Calculated properties

Formula & Symmetry & Method & Result \\
\hline
AuSbTe & #14 & r2SCAN+rVV10 & average Bader volume of Au 25.7 Å^3; average Bader volume of Sb 28.2 Å^3; average Bader volume of Te 33.8 Å^3 \\
BaSi7P10 & P1 & r2SCAN meta-GGA & average Bader volume of Ba 27.4 Å^3; average Bader volume of Si 8.9 Å^3; average Bader volume of P 28.2 Å^3 \\
cubic perovskite cesium calcium bromide & - & r2SCAN+rVV10 & average Bader volume of Cs 41.6 Å^3; average Bader volume of Ca 13.1 Å^3; average Bader volume of Br 41.9 Å^3 \\
C$_3$H$_{16}$N$_6$O$_2$S$_3$ & #15 & r2SCAN+rVV10 & average Bader volume of C 6.4 Å^3; average Bader volume of H 2.8 Å^3; average Bader volume of O 18.3 Å^3; average Bader volume of N 15.4 Å^3; average Bader volume of S 29.7 Å^3 \\
C$_4$H$_{14}$N$_2$O$_{10}$S$_2$V & #2 & r2SCAN+U+rVV10 & average Bader volume of N 10.2 Å^3; average Bader volume of H 4.3 Å^3; average Bader volume of V 7.5 Å^3; average Bader volume of C 7.8 Å^3; average Bader volume of O 16.4 Å^3; average Bader volume of S 3.5 Å^3 \\
YPdGe$_2$ & #71 & r2SCAN meta-GGA & average Bader volume of Y 15.9 Å^3; average Bader volume of Pd 20.4 Å^3; average Bader volume of Ge 20.4 Å^3 \\
Sc$_6$PdAu$_5$ & #65 & r2SCAN meta-GGA & average Bader volume of Sc 11.0 Å^3; average Bader volume of Pd 24.7 Å^3; average Bader volume of Au 27.9 Å^3 \\
PbGa2Cl6 & C2/c & r2SCAN+rVV10 & average Bader volume of Pb 25.7 Å^3; average Bader volume of Ga 15.4 Å^3; average Bader volume of Cl 32.8 Å^3 \\
VFeAu & #107 & r2SCAN meta-GGA & average Bader volume of V 10.5 Å^3; average Bader volume of Fe 12.8 Å^3; average Bader volume of Au 20.5 Å^3 \\
MgS (magnesium sulfide) & #186 & r2SCAN meta-GGA & average Bader volume of Mg 6.3 Å^3; average Bader volume of S 39.0 Å^3 \\
CaCu$_8$Zn$_4$ & #139 & r2SCAN meta-GGA & average Bader volume of Ca 12.9 Å^3; average Bader volume of Cu 14.0 Å^3; average Bader volume of Zn 13.1 Å^3 \\
Ba$_3$Ga$_2$SnSi & #44 & r2SCAN meta-GGA & average Bader volume of Ba 31.5 Å^3; average Bader volume of Ga 26.6 Å^3; average Bader volume of Sn 43.8 Å^3; average Bader volume of Si 38.6 Å^3 \\
Li3Al2RhO6 & C2/m & r2SCAN meta-GGA & average Bader volume of Li 2.9 Å^3; average Bader volume of Al 3.1 Å^3; average Bader volume of Rh 11.6 Å^3; average Bader volume of O 12.5 Å^3 \\
Ag$_2$MgGeSe$_4$ & #82 & r2SCAN+rVV10 & average Bader volume of Ag 23.6 Å^3; average Bader volume of Mg 6.8 Å^3; average Bader volume of Ge 15.9 Å^3; average Bader volume of Se 33.4 Å^3 \\
Ba$_2$IrPdGe & #129 & r2SCAN meta-GGA & average Bader volume of Ba 30.3 Å^3; average Bader volume of Ir 22.2 Å^3; average Bader volume of Pd 38.6 Å^3; average Bader volume of Ge 24.6 Å^3 \\
V3Mn & Cmcm & r2SCAN meta-GGA & average Bader volume of V 12.3 Å^3; average Bader volume of Mn 14.5 Å^3 \\